First-principles data

Compound  Symmetry  Functional  Result
Nb₁₄WFe  Cmmm  r²SCAN  magnetization M 0.00 Bohr magnetons per atom
MgIrGa  I4mm  r²SCAN  distance between the nearest iridium and gallium atoms 2.58 Å; distance between the nearest magnesium and iridium atoms 2.74 Å
Rb₃Y₂SbTe₆  C2/m  r2SCAN+rVV10  average Rb Bader charge 0.77 e; average Y Bader charge 1.88 e; average Sb Bader charge 0.77 e; average Te Bader charge -1.14 e
ordered Hf₀.₅Zr₀.₅Ga₃  P4/mmm  r²SCAN  reflectance at 450 nm 61 %; reflectance at 550 nm 55 %; reflectance at 633 nm 62 %; reflectance at 650 nm 64 %